Calculated properties

gas-phase reaction HfCl3(NEt2) → HfCl2(NEt2) + Cl by r²SCAN-D4//PBE0-D3(BJ) (remark: not checked against measurements) => bond dissociation enthalpy at 298 K 513.3 kJ/mol
gas-phase reaction SiH2(NEt2)2 → SiH2(NEt2) + NEt2 by ωB97M-V//PBE0-D3(BJ) (remark: not checked against measurements) => bond dissociation enthalpy at 298 K 388.8 kJ/mol, Δ<sub>r</sub>G (298 K, 1 bar) 328 kJ/mol, Δ<sub>r</sub>G (500 K, 1 bar) 284 kJ/mol, Δ<sub>r</sub>G (700 K, 1 bar) 240 kJ/mol